Calculated properties

r²SCAN run on Ti₃Ir [Immm] finished: states at Fermi level with spin-orbit coupling = 0.84 per eV per atom, cohesive energy with spin-orbit coupling = 5.69 eV/atom
r²SCAN run on FrAmO₂ [P6₃/mmc] finished: states at Fermi level with spin-orbit coupling = 0.28 per eV per atom
r²SCAN run on BaAu₂Zn₃ [C2/m] finished: states at Fermi level with spin-orbit coupling = 0.34 per eV per atom
r²SCAN run on Ni₄Ir₂Pt₃ [C2/m] finished: states at Fermi level with spin-orbit coupling = 1.01 per eV per atom, cohesive energy with spin-orbit coupling = 5.19 eV/atom
r2SCAN+rVV10 run on Co₂TaS₃ [P2₁/m] finished: states at Fermi level with spin-orbit coupling = 0.03 per eV per atom, cohesive energy with spin-orbit coupling = 5.12 eV/atom
r2SCAN+rVV10 run on Ca₅GaBi₆ [C2/m] finished: states at Fermi level with spin-orbit coupling = 0.41 per eV per atom
r²SCAN run on Hf₃Pd₂CuAl₃ [P-62m] finished: states at Fermi level with spin-orbit coupling = 0.40 per eV per atom
r²SCAN run on Y₃Au₂Sn₄ [C2/m] finished: states at Fermi level with spin-orbit coupling = 0.40 per eV per atom